Computed values

Q: What does PBEsol give for the (11-20) face of ordered In0.6Al0.4Sb in R3m, no. 160 (6.8 Å thick film)?
A: The surface energy is 0.51 J/m^2.

Task: estimate the BEEF-vdW result for the (100) face of BiLa2N in P4/nmm, no. 129 (9.5 Å thick film).
Answer: computed Eg (direct) 0.499 eV

Q: What does PBEsol give for Hg2O3Zn in Cmc21, no. 36?
A: The enthalpy of formation is -0.64 eV atom⁻¹.

Q: What does r²SCAN+rVV10 give for neutral Ag on the In site (Ag_In) in AgIn2Mg9 in P4/mmm, no. 123 (periodic cell with 48 atoms)?
A: The DOS near EF (about ±0.4 eV) is 0.383 states/eV per atom.